{"formula": "Y,P-codoped polar orthorhombic HfO2 (Pca2₁) with 6.25% Y and 6.25% P on the cation sites", "case": "fully relaxed (zero stress), one Hf28Y2P2O64 SQS realization, single ferroelectric domain, Voigt axes 1 ∥ long lattice vector and 3 ∥ P counted from fluorite", "xc": "DFT-LDA", "remark": "not checked against measurements", "C44 [GPa]": 61, "C55 [GPa]": 42, "C66 [GPa]": 85}
{"formula": "polar o-ZrO2 co-doped with cation-site Al (3.12%) and anion-site Cl (1.56%)", "case": "fully relaxed (zero stress), one Zr31AlO63Cl SQS realization, single ferroelectric domain, Voigt axes 1 ∥ long lattice vector and 3 ∥ P counted from fluorite", "xc": "r2SCAN+rVV10", "remark": "not checked against measurements", "C44 [GPa]": 85, "C55 [GPa]": 78, "C66 [GPa]": 115}
{"formula": "Al,Ta-codoped polar orthorhombic Hf0.5Zr0.5O2 (Pca2₁) with 6.25% Al and 6.25% Ta on the cation sites", "case": "(001) film, 0% biaxial strain, Hf14Zr14Al2Ta2O64 SQS cell, single domain, axis 1 = long axis, axis 3 ∥ P (fluorite reference)", "xc": "r2SCAN+rVV10", "remark": "not checked against measurements", "C44 [GPa]": 88, "C55 [GPa]": 79, "C66 [GPa]": 121}
{"formula": "Al,Mo-codoped polar orthorhombic HfO2 (Pca2₁) with 12.5% Al and 6.25% Mo on the cation sites", "case": "fully relaxed (zero stress), one Hf26Al4Mo2O64 SQS realization, single ferroelectric domain, Voigt axes 1 ∥ long lattice vector and 3 ∥ P counted from fluorite", "xc": "r²SCAN", "remark": "not checked against measurements", "C44 [GPa]": 73, "C55 [GPa]": 32, "C66 [GPa]": 83}
{"formula": "polar orthorhombic Hf0.5Zr0.5O2 (space group 29) with cation-site Ag at 6.25% and compensating O vacancies on 4.69% of the O sublattice", "case": "fully relaxed (zero stress), one Hf15Zr15Ag2O61 SQS realization, single ferroelectric domain, Voigt axes 1 ∥ long lattice vector and 3 ∥ P counted from fluorite", "xc": "GGA-PBEsol", "remark": "not checked against measurements", "C44 [GPa]": 60, "C55 [GPa]": 63, "C66 [GPa]": 84}
{"formula": "Ga,V-codoped polar orthorhombic HfO2 (Pca2₁) with 9.38% Ga and 9.38% V on the cation sites", "case": "fully relaxed (zero stress), one Hf26Ga3V3O64 SQS realization, single ferroelectric domain, Voigt axes 1 ∥ long lattice vector and 3 ∥ P counted from fluorite", "xc": "GGA-PBEsol", "remark": "not checked against measurements", "C44 [GPa]": 69, "C55 [GPa]": 40, "C66 [GPa]": 79}
{"formula": "polar orthorhombic (Pca21) Hf0.5Zr0.5O2 with La on 6.25% of the cation sites, Y on 6.25% of the cation sites and compensating vacancies on 3.12% of the O sites", "case": "stress-free, one quasi-random Hf14Zr14La2Y2O62 cell, single domain, axis 1 the long one and 3 along the polarization as counted from fluorite", "xc": "HSE", "remark": "not checked against measurements", "C44 [GPa]": 76, "C55 [GPa]": 58, "C66 [GPa]": 94}
{"formula": "Ba,W-codoped polar orthorhombic HfO2 (Pca2₁) with 6.25% Ba and 6.25% W on the cation sites", "case": "fully relaxed (zero stress), one Hf28Ba2W2O64 SQS realization, single ferroelectric domain, Voigt axes 1 ∥ long lattice vector and 3 ∥ P counted from fluorite", "xc": "DFT-LDA", "remark": "not checked against measurements", "C44 [GPa]": 85, "C55 [GPa]": 81, "C66 [GPa]": 117}
{"formula": "Sc,Mo-codoped polar orthorhombic HfO2 (Pca2₁) with 12.5% Sc and 6.25% Mo on the cation sites", "case": "fully relaxed (zero stress), one Hf26Sc4Mo2O64 SQS realization, single ferroelectric domain, Voigt axes 1 ∥ long lattice vector and 3 ∥ P counted from fluorite", "xc": "DFT-LDA", "remark": "not checked against measurements", "C44 [GPa]": 89, "C55 [GPa]": 88, "C66 [GPa]": 127}
{"formula": "polar orthorhombic (Pca21) Hf0.75Zr0.25O2 with Si on 3.12% of the cation sites", "case": "stress-free, one quasi-random Hf23Zr8SiO64 cell, single domain, axis 1 the long one and 3 along the polarization as counted from fluorite", "xc": "HSE", "remark": "not checked against measurements", "C44 [GPa]": 88, "C55 [GPa]": 67, "C66 [GPa]": 113}
{"formula": "polar o-Hf0.5Zr0.5O2 co-doped with cation-site La (3.12%) and anion-site H (1.56%)", "case": "fully relaxed (zero stress), one Zr16Hf15LaO63H SQS realization, single ferroelectric domain, Voigt axes 1 ∥ long lattice vector and 3 ∥ P counted from fluorite", "xc": "HSE", "remark": "not checked against measurements", "C44 [GPa]": 93, "C55 [GPa]": 83, "C66 [GPa]": 122}
{"formula": "La,W-codoped polar orthorhombic ZrO2 (Pca2₁) with 12.5% La and 6.25% W on the cation sites", "case": "fully relaxed (zero stress), one Zr26La4W2O64 SQS realization, single ferroelectric domain, Voigt axes 1 ∥ long lattice vector and 3 ∥ P counted from fluorite", "xc": "DFT-LDA", "remark": "not checked against measurements", "C44 [GPa]": 62, "C55 [GPa]": 62, "C66 [GPa]": 92}
{"formula": "polar orthorhombic (Pca21) HfO2 with Y on 3.12% of the cation sites and F on 1.56% of the anion sites", "case": "stress-free, one quasi-random Hf31YO63F cell, single domain, axis 1 the long one and 3 along the polarization as counted from fluorite", "xc": "HSE", "remark": "not checked against measurements", "C44 [GPa]": 98, "C55 [GPa]": 89, "C66 [GPa]": 132}